At the learned potential, on a structure that it relaxed and DFT didn't level, a (103) slab of ScTi2N2 in Immm, #71 shows a CO adsorption energy from a machine learning potential (structure relaxed with that potential, not DFT) of -2.72 eV. At the learned potential, on a structure that it relaxed and DFT didn't level, a (114) slab of Ti5Al2Sn in I4/mmm, #139 shows a CO adsorption energy from a machine learning potential (structure relaxed with that potential, not DFT) of -2.19 eV. At the learned potential, on a structure that it relaxed and DFT didn't level, the (001) surface of Er2Cr2C3 in C2/m shows a CO adsorption energy from a machine learning potential (structure relaxed with that potential, not DFT) of -2.05 eV. According to learned potential, on a structure that it relaxed and DFT didn't, a (112) slab of Nb4ZnSi in P4/mcc, #124 has a CO adsorption energy from a machine learning potential (structure relaxed with that potential, not DFT) of -1.88 eV.